{"compound": "Ta2Rh3Pt3", "space_group": "Pmmm", "method": "DFT (r2SCAN)", "elastic stiffness constant C44 [GPa]": 170, "elastic stiffness constant C55 [GPa]": 171, "elastic stiffness constant C66 [GPa]": 167}
{"compound": "MnFe2InC", "space_group": "C2/m", "method": "DFT (r2SCAN)", "elastic stiffness constant C46 [GPa]": 8.1}
{"compound": "KTiF4", "space_group": "Pnma", "method": "r2SCAN+U", "elastic stiffness constant C44 [GPa]": 17.0, "elastic stiffness constant C55 [GPa]": 9.2, "elastic stiffness constant C66 [GPa]": 23.8}
{"compound": "Y2CoNiSi4", "space_group": "Amm2", "method": "DFT (r2SCAN)", "elastic stiffness constant C11 [GPa]": 231, "elastic stiffness constant C12 [GPa]": 68.9, "elastic stiffness constant C13 [GPa]": 113, "elastic stiffness constant C22 [GPa]": 200, "elastic stiffness constant C23 [GPa]": 90.6, "elastic stiffness constant C33 [GPa]": 218}
{"compound": "Sb2TeS2", "space_group": "C2/m", "method": "r2SCAN+rVV10", "elastic stiffness constant C11 [GPa]": 29.4, "elastic stiffness constant C12 [GPa]": 14.1, "elastic stiffness constant C13 [GPa]": 7.6, "elastic stiffness constant C22 [GPa]": 73.1, "elastic stiffness constant C23 [GPa]": 9.5, "elastic stiffness constant C33 [GPa]": 23.0}
{"compound": "Y2FeNi9", "space_group": "Cmmm", "method": "DFT (r2SCAN)", "elastic stiffness constant C11 [GPa]": 248, "elastic stiffness constant C12 [GPa]": 112, "elastic stiffness constant C13 [GPa]": 98.7, "elastic stiffness constant C22 [GPa]": 261, "elastic stiffness constant C23 [GPa]": 102, "elastic stiffness constant C33 [GPa]": 307}
{"compound": "Sr3La3MgTe8", "space_group": "R-3m", "method": "r2SCAN+rVV10", "elastic stiffness constant C11 [GPa]": 69.7, "elastic stiffness constant C12 [GPa]": 23.1, "elastic stiffness constant C13 [GPa]": 30.9, "elastic stiffness constant C33 [GPa]": 57.2, "elastic stiffness constant C44 [GPa]": 32.3, "elastic stiffness constant C14 [GPa]": -13.8}
{"compound": "TaWSe4", "space_group": "Pm", "method": "r2SCAN+rVV10", "elastic stiffness constant C46 [GPa]": 3.3}
{"compound": "LaPt3Si2", "space_group": "C2/m", "method": "DFT (r2SCAN)", "elastic stiffness constant C46 [GPa]": 3.0}
{"compound": "MgTaF6", "space_group": "P-1", "method": "DFT (r2SCAN)", "elastic stiffness constant C45 [GPa]": 1.8, "elastic stiffness constant C46 [GPa]": -5.9, "elastic stiffness constant C56 [GPa]": -15.1}
{"compound": "Cr(SeO3)2", "space_group": "P2_1/c", "method": "r2SCAN+U", "elastic stiffness constant C44 [GPa]": 54.9, "elastic stiffness constant C55 [GPa]": 34.6, "elastic stiffness constant C66 [GPa]": 21.3, "elastic stiffness constant C15 [GPa]": 3.2, "elastic stiffness constant C25 [GPa]": 3.9, "elastic stiffness constant C35 [GPa]": 4.1}
{"compound": "Ti3WZn2", "space_group": "P4/mmm", "method": "DFT (r2SCAN)", "elastic stiffness constant C11 [GPa]": 191, "elastic stiffness constant C12 [GPa]": 125, "elastic stiffness constant C13 [GPa]": 104, "elastic stiffness constant C33 [GPa]": 162, "elastic stiffness constant C44 [GPa]": 77.7, "elastic stiffness constant C66 [GPa]": 86.1}